Computed values

IrFe3Sc2 in R-3m by mBEEF (remark: doubtful: it includes the strain energy of another functional's geometry) => ΔEf -0.48 eV per atom
V2CdTe4 in C2/m by DFT (r2SCAN) => ΔEf -0.51 eV per atom
Au2Sn3In in P-6m2 by r2SCAN+SOC (remark: doubtful: it includes the strain energy of another functional's geometry) => ΔEf 0.05 eV per atom
AgMgBr3 in R-3 by DFT-PBEsol => ΔEf -1.13 eV per atom
AlMgBa in I4/mmm by vdW-DF3-opt2 => ΔEf -0.16 eV per atom
Al2GaAs3 in Cmc2_1 by PET-MAD-S 1.6 (machine-learned potential) => ΔEf -0.55 eV per atom
Cs2Sb2OTe3 in P1 by hybrid DFT (HSE06) (remark: doubtful: it includes the strain energy of another functional's geometry) => ΔEf -0.78 eV per atom
NiSc2La in P4/mmm by r2SCAN+rVV10 => ΔEf -0.19 eV per atom
Al4TeSe3At4 in P1 by rVV10 => ΔEf -0.67 eV per atom
Cd5STe4 in Imm2 by PET-OMAD-S (machine-learned potential) => ΔEf -0.41 eV per atom
CaMgPCl in R-3m by PET-OMAD-S+D3(BJ) (machine-learned potential) => ΔEf -1.58 eV per atom
W3V2C5 in Amm2 by hybrid DFT (HSE06) (remark: doubtful: it includes the strain energy of another functional's geometry) => ΔEf -0.14 eV per atom
Mg5Au in P-62m by DFT (LDA) => ΔEf -0.25 eV per atom
Zn2LaBaSi2 in P-3m1 by DFT (LDA) (remark: doubtful: it includes the strain energy of another functional's geometry) => ΔEf -0.52 eV per atom
Al3Co2Ru in P4/mmm by DFT (r2SCAN) => ΔEf -0.61 eV per atom
CdAg2SiTe4 in I-42m by DFT-PBEsol => ΔEf -0.12 eV per atom